DFT results

Compound & Symmetry & Case & Theory & Remark & Result & measured \\
\hline
Cu2ZnGeS2Te2 & Fmm2 & Al substituting for Ge, 1 in 4 & DFT-PBEsol & - & electronic DOS in a window of about ±0.4 eV centered on the Fermi energy 0.182 states/eV per atom & - \\
FeCoNi3Pt3 & C2/m & - & DFT-PBEsol & - & electronic DOS in a window of about ±0.4 eV centered on the Fermi energy 1.167 states/eV per atom; degree of spin polarisation around EF -55.20 %; Hill shear modulus 112.3 GPa; VRH Young's modulus 291.7 GPa; highest phonon frequency at q = 0 for the cell used in the calculation 266.8 cm^-1; largest atomic spin magnetic moment 3.021 μ_B & - \\
Sn3Ge2Si & I-4m2 & (100) surface, 8.6 Å film, hydrogen-capped & DFT (r2SCAN) & - & theoretical bandgap energy 1.1 eV & - \\
baryte (BaSO4) & - & (001)-oriented surface, 3.6 Å thick film & hybrid DFT (HSE06) & - & E_vac − E_VBM 7.5 eV & - \\
Nb8AsP7 & Amm2 & Se_{P} (site 4 of 5), sublattice concentration 1/14 & DFT-PBEsol & - & ΔE_sub 0.6 eV & - \\
HfGe2Si3N8 & R-3m & Sn_{Si}, sublattice concentration 1/6 & r2SCAN+rVV10 & doubtful: it includes the strain energy of another functional's geometry & ΔE_sub 3.7 eV & - \\
Rb2NiCl5 & I4mm & (100)-oriented surface, 14.1 Å thick film & PET-OMat-S (machine-learned potential) & - & surface energy σ 0.1 J m-2 & - \\
Pt3TeS5 & Cm & free-standing 2D crystal, 2-layer stack & rVV10 & doubtful & EA 4.5 eV & - \\
Sr4As3PF4 & Cm & - & r2SCAN+D3(BJ) & - & mean atomic volume 20 Å3/atom & - \\
Cr3MoB4 & Cm & - & OFR2 & doubtful: it includes the strain energy of another functional's geometry & formation enthalpy -0.5 eV atom⁻¹ & - \\
BaNaSeF & P4/nmm & - & DFT (r2SCAN) & - & theoretical bandgap energy 3.5 eV & - \\
CaGe2As2 & R-3m & sheet, 1 layer & PET-MAD-S 1.6 (machine-learned potential) & doubtful: it includes the strain energy of another functional's geometry & formation enthalpy -0.3 eV atom⁻¹ & - \\
SrPd2Bi2 & P-1 & Sr_{Bi}[0] (4-fold site), 30 atoms/cell & optB88-vdW & - & electronic DOS in a window of about ±0.4 eV centered on the Fermi energy 0.467 states/eV per atom & - \\
Ti5Mn4Cu & P4/mmm & (110)-oriented surface, 4.2 Å thick film & DFT (r2SCAN) & doubtful & work function Φ 4.1 eV & - \\
tetragonal TlS & I4/mcm & Cd_{Tl} (4-fold site), sublattice concentration 1/16 & optB88-vdW & doubtful: it includes the strain energy of another functional's geometry & ΔE_sub -0.6 eV & - \\
Sc6RuGa2 & P-62m & (10-10)-oriented surface, 19.8 Å thick film & hybrid DFT (HSE06) & - & theoretical bandgap energy 0.0 eV & - \\
Ti2SnPtSe8 & C2/m & - & PBEsol+DMFT & - & max. long-lived d moment (PM state) 0.042 μ_B; largest instantaneous d-shell moment m_inst 1.456 μ_B & - \\
In2Al4AsSb5 & P1 & neutral As-on-Sb antisite (site 1 of 5), 24-atom cell & DFT (r2SCAN) & - & mean radial shift ⟨Δr⟩ of the defect's first neighbours (negative if inward) -0.128 Å; largest displacement magnitude among host-lattice atoms 0.180 Å & - \\
NiAuSn4 & P4/mmm & - & DFT (r2SCAN) & - & mean atomic volume 23 Å3/atom & - \\
Ti3SnC & P4/mbm & (100)-oriented surface, 5.9 Å thick film & hybrid DFT (HSE06) & doubtful: it includes the strain energy of another functional's geometry & surface energy σ 2.2 J m-2 & - \\
Ag7Cu2 & C2/m & (100)-oriented surface, 8.6 Å thick film & BEEF-vdW & doubtful: it includes the strain energy of another functional's geometry & surface energy σ 1.0 J m-2 & - \\
Fe5Si & P-3m1 & (11-20)-oriented surface, 5.9 Å thick film & HSE12s & doubtful & work function Φ 4.6 eV & - \\
Zr4AgZn & P4/mmm & - & DFT-PBEsol & - & electronic DOS in a window of about ±0.2 eV centered on the Fermi energy 0.829 states/eV per atom & - \\
InGa3Al2As6 & C2 & Zn_{Ga} (site 1 of 2), sublattice concentration 1/12 & MACE-MPA-0 (machine-learned potential) & - & ΔE_sub 0.2 eV & - \\
Rh2Te & P31m & neutral Te vacancy (site 2 of 2), 27-atom cell & rev-vdW-DF2 & - & electronic DOS in a window of about ±0.4 eV centered on the Fermi energy 0.927 states/eV per atom & - \\
RuRh8 & I4/mmm & (100)-oriented surface, 12.0 Å thick film & DFT (r2SCAN) & - & theoretical bandgap energy 0.0 eV & - \\
Ca2Ir4ZnP3 & P-4m2 & - & HISS & - & electronic DOS in a window of about ±0.4 eV centered on the Fermi energy 0.294 states/eV per atom & - \\
IrCoCu2Al6 & P3m1 & Au substituting for Ir, 1 in 4 & DFT-PBEsol & - & ΔE_sub 1.1 eV & - \\
BaMg2O3 & Immm & (100) surface, 7.1 Å film & r2SCAN+D3(BJ) & - & theoretical direct band gap 3.355 eV & - \\
cubic pyrochlore Ca2Nb2O7 & - & Lu_{Nb}, sublattice concentration 1/8 & DSH & - & theoretical maximum bandgap in the neighbourhood of the Fermi energy 2.657 eV; total spin moment per cell 2 μ_B; largest atomic spin magnetic moment 0.489 μ_B & undoped Ca2Nb2O7 (phase not stated): band gap = 4.3 eV (powder) \\
La2FeAlO6 & I4/m & (100) surface, 8.1 Å film & DFT (r2SCAN) & not the ground state; doubtful: the result may have an error that comes from the set-up or the analysis & largest atomic spin magnetic moment 3.999 μ_B & - \\
BaGaAlS4 & P4/nbm & - & DFT-PBEsol & - & Hill shear modulus 19.10 GPa; VRH Young's modulus 48.53 GPa; elastic tensor component C11 59.94 GPa; elastic tensor component C12 17.66 GPa; elastic tensor component C13 17.53 GPa; elastic tensor component C33 98.76 GPa & - \\